* bimolecular gas-phase insertion step SiF2 + WBr5 → W(SiBrF2)Br4: PBE0-D3(BJ)//ωB97X-D3(BJ) (remark: the same calculation in ωB97M-V missed its lab check on transition metals' reaction enthalpies; strong spin-orbit coupling is left out; an atom bridges the metal and another atom in the product) ΔH_rxn at 298 K -166.0 kJ mol⁻¹
* Al_S point defect in suspended monolayer 1T-HfS2: HSE06 (remark: a further charge may be stable) charge state with the lowest formation energy at midgap EF 2 e, upper end of the range of stable charges 2 e, lowest stable charge state 0.00 e
* bixbyite In2O3(111) hydroxylated to 3.4 bridging OH groups per nm², band of the In-O stretch of O bonded to In and Mo (mixed with the Mo-Cl stretch of Cl bonded to Mo; one mode per cell) at the reacting site after the step O-H* + MoO2Cl2 → O-MoO2Cl* + HCl, 1.8 nm² cell: rev-vdW-DF2 (remark: such values missed their lab check in r2SCAN+rVV10; the product may have lower forms) harmonic frequency ω 328 cm^-1
* In-Zn-O in the amorphous phase (In:Zn at. ratio 5:1), O atom (bonded to 3 In and 1 Zn; 2.75 Å from the defect) at an O vacancy with one H 2.8 Å away (charge -1; as H on metal; the missing O was bonded to 3 In; the metals nearest to the vacant site are In at 1.5 Å, In at 1.9 Å, In at 2.3 Å, In at 2.8 Å and In at 3.4 Å): LAK on r²SCAN geometries (remark: such values missed their lab check; a learned potential made the glass; metals trap two of the electrons, and in HSE06 such forms are almost never as stable as charge +1) ¹⁷O quadrupolar coupling constant C_Q 2.33 MHz
* bare β-Ga2O3(010), ordered monolayer of the thiol C4H10S (R-SH → RS* + H*, R = butyl, H* on a surface anion): BEEF-vdW on rev-vdW-DF2 geometries (remark: not checked against measurements; the uncoated surface has a lower, rebuilt form; a small difference, which magnifies errors) reaction energy ΔEr per molecule inserted into the monolayer (from 1.46 to 2.91 molecules/nm², negative if downhill) -1.8 eV, reaction energy ΔEr per molecule inserted into the monolayer (from 2.91 to 4.37 molecules/nm², negative if downhill) -1.0 eV
* transition state of the gas-phase protolysis Ta((CH3)3CN)(N(CH3)2)3 + CH3CH(CH3)OH → Ta(CH3CH(CH3)O)((CH3)3CN)(N(CH3)2)2 + HN(CH3)2, singlet path: ωB97X-D3(BJ) Ta-N distance (breaking bond) 2.17 Å, MBO(Ta–N) for the breaking bond 0.71, H-O distance (breaking bond) 1.12 Å, MBO(H–O) for the breaking bond 0.60, interatomic distance R(Ta-O) of the incipient bond 2.26 Å, Ta–O Mayer bond order (forming bond) 0.45
* phosphosilicate glass (P/Si molar ratio 0.125, simulated as Si32P4O74), reaction P=O + H2 → P(H)-OH of one molecule with one P=O bond, at one 1.45 Å bond picked for a low transition state, with the attacked P bonded to 4 O, and the double bond's O to 1 P, in the product: r²SCAN+rVV10 (remark: the glass is a bond-switching model) attacked P···double-bond O distance 1.58 Å, r(P_attacked–H_mol) for the molecule's attacking atom 1.39 Å, distance of the transferred hydrogen from the incoming molecule's attacking hydrogen 3.30 Å, O–H separation, O of the double bond to the transferred H 0.99 Å
* amorphous In-Ga-Zn oxide (In:Ga:Zn = 4:2:3), O atom (neighbours Zn at 1.94 Å (which has 4 O), Zn at 2.06 Å (4 O), In at 2.15 Å (5 O), In at 2.21 Å (5 O)), defect-free, quenched sample 5, 1 eV broadening, energy scale calibrated to ZnO's measured peak: LAK with a full core hole on r²SCAN geometries (remark: not checked against measurements; a learned potential made the glass) O K-edge absorption intensity at the top of peak 1 of 5 (as a cross section) 0.81 Mb, O K-edge XAS peak cross-section (peak 2 of 5) 0.85 Mb, photoabsorption cross-section σ at the 3rd of 5 O K-edge peaks 0.82 Mb, cross section at the 4th of 5 maxima in the O K-edge XANES 0.42 Mb, cross section at the 5th of 5 maxima in the O K-edge XANES 0.46 Mb
* the gas-phase silylation Mo((CH3)3CN)2Cl2 + SiH4 → Mo((CH3)3CN)2(SiH3)Cl + HCl: r²SCAN-D4//ωB97X-D3(BJ) (remark: not checked against measurements) ΔH_rxn at 298 K 107.1 kJ mol⁻¹
* single W adatom at a densely packed step edge of Ir(100): RPBE (remark: the adatom is metastable, as it's lower once it enters or rearranges the surface) adatom energy at the step bottom relative to the terrace -0.209 eV
* gaseous S2F10, name: disulfur decafluoride: G0W0@ωB97X-D3(BJ)//ωB97X-D3(BJ) binding energy of occupied level 1, counted from the highest, with levels of like energy grouped 13.5 eV, binding energy of occupied level 2, counted from the highest, with levels of like energy grouped 15.7 eV, binding energy of occupied level 3, counted from the highest, with levels of like energy grouped 16.4 eV, binding energy of occupied level 4, counted from the highest, with levels of like energy grouped 16.9 eV, binding energy of occupied level 5, counted from the highest, with levels of like energy grouped 18.0 eV, binding energy of occupied level 6, counted from the highest, with levels of like energy grouped 18.4 eV
* Si-N bond breaking by H2O (aqueous, Si3N4 cluster model SiF3-NHSiH3), 4 further explicit waters, in pure water, associative path: PBE0-D3(BJ)/SMD//B3LYP-D4 (remark: this method missed its lab check; in ωB97M-V/SMD it lies below a neighboring minimum, so is no barrier from that side) relative Gibbs energy of TS2 (hydrogen transfer, 25 °C, separated reactants as zero) 4.7 kJ mol⁻¹
* individual gold atom adsorbed on the (110) surface of tantalum under an equibiaxial compressive strain of 3%: RPBE (remark: not checked against measurements) surface migration energy by the hopping mechanism, easiest direction 0.344 eV
* gaseous LaEtCl2, name: dichloro(ethyl)lanthanum: binary-encounter-Bethe (BEB) theory on G0W0 levels//ωB97X-D3(BJ) (remark: not checked against measurements) peak electron-impact TICS 19.2 Å², electron energy at the peak of the ionisation cross section 66 eV
* Pr-doped monoclinic HfO2 (P21/c) with Pr on 6.25% of cation sites and charge-compensating vacancies on 1.56% of O sites, stress-free, one quasi-random Hf30Pr2O63 cell: r²SCAN+rVV10 mean bond length around Pr 2.329 Å
* uncovered (0001) face of cobalt, surface Co atom (bonded to 9 Co, and to Zn of the adsorbate; level with the adsorbate-free surface's top heavy atom; one of 3 alike) beside reacted ZnMe2 (split into CH3Zn (on Co) and CH3 (on Co)), coverage 1.19 per nm²: r²SCAN ΔSCF on r²SCAN+rVV10 geometries (remark: its lab check passed, but had no case like this; its calibration, in a metal, may not carry over; other products may be lower; about the mean of a spin-split line) Co 2p3/2 core-level binding energy relative to EF (calibrated against one experimental peak) 778.38 eV
* amorphous In-Ga-Zn oxide (In:Ga:Zn = 2:1:3), O atom (bonded to 1 In and 3 Zn; 3.33 Å from the defect) at an O vacancy (charge 0; the missing O was bonded to 1 In, 1 Ga and 2 Zn; nearest metals Zn at 1.6 Å, Zn at 1.6 Å, In at 2.0 Å, Ga at 2.3 Å and Zn at 3.3 Å): LAK on r²SCAN geometries (remark: such values missed their lab check; a learned potential made the glass) ¹⁷O quadrupolar coupling constant C_Q 2.81 MHz
* cubic O3Y2 (space group Ia-3), N substitutional on O, net spin 1 μB at charge +2 and 0 μB at charge +1: DD-r²SCAN (remark: one charge is never the lowest (negative U); the spin is unsure; the host also self-traps holes; such values missed their lab check) vertical photoluminescence energy for hole capture at charge +1 1.40 eV, vertical optical transition energy for hole ionization at q = +2 4.12 eV
* product complex of the gas-phase ligand exchange Rh(hfac)(CO)2 + AlH(CH3)2 → RhH(CO)2 + Al(hfac)(CH3)2, singlet; hfac: hexafluoroacetylacetonate: ωB97X-D3(BJ) length of the Rh–O bond that is cleaved in the reaction 3.24 Å, Mayer bond order (MBO) of the Rh–O bond cleaved during the reaction 0.00, length of the Al–H bond that is cleaved in the reaction 1.93 Å, Mayer bond order (MBO) of the Al–H bond cleaved during the reaction 0.28, Rh-H bond distance (bond that forms during the reaction) 1.64 Å, bond order (Mayer) of the Rh–H bond formed on going from reactants to products 0.64
* α-cristobalite SiO2(101) surface with 4.9 single silanols/nm², etch step (*NH)SiF2(CH3) + HCl(g) → *NH2 + SiClF2(CH3)(g) (HCl breaking the last Si-N back bond), 1.63 nm² cell: HSE06-D3(BJ)//r²SCAN+rVV10 with a CCSD(T) cluster correction (remark: r2SCAN+rVV10 missed its lab check on barriers; a higher saddle may lie on the way; the saddle covers only a later part of the step; the saddle covers only part of the step) activation energy of the reverse reaction starting from the adsorbed products 0.62 eV
* zircon-type HfO4Si, defect pair of a P substitutional on Si and a Ti substitutional on Hf, charge 0, spin 1/2, about C2v symmetry, nucleus: Hf with 8 O at 2.11 to 2.27 Å, 3.71 Å from the atom with the most spin, mean of 2 alike: HSE06 (remark: hardly checked against measurements for such a metal; the isotropic part lacks core polarization) ¹⁷⁷Hf A-tensor eigenvalue of smallest magnitude 3.07 MHz, ¹⁷⁷Hf HFC principal value Aii (second largest in magnitude) 3.22 MHz, ¹⁷⁷Hf HFC principal value Aii (greatest in magnitude) 4.14 MHz
* Si, defect pair of a substitutional Zn atom and a Cr interstitial, charge 0, spin 2, about Cs symmetry, nucleus: Si with 3 Si at 2.34 to 2.36 Å, 1 Zn at 2.53 Å and 1 Cr at 2.61 Å, 2.61 Å from the atom with the most spin, mean of 2 alike: DD-PBE0 on HSE06 geometries local spin population from Voronoi analysis -0.016 electrons
* amorphous HfO2 surface with OH at an areal density of 6.7 nm⁻², surface O atom (bonded to 3 Hf; 3.7 Å below the adsorbate-free surface's top heavy atom) beside intact adsorbed HCHO, coverage 0.84 per nm²: r²SCAN+rVV10 (remark: one small patch, and a learned potential made the glass; at best metastable, as a reacted form is lower; a bond of the surface opens) minimum O–Hf bond length 2.00 Å, max. O-Hf bond distance 2.32 Å
* zirconium-doped rocksalt Zn0.67Mg0.33O, dopant site fraction 2.08%, compensating cation-vacancy site fraction 2.08%, stress-free, one quasi-random Zn30Mg16ZrO48 cell: LDA (remark: not checked against measurements) a-axis lattice parameter 4.205 Å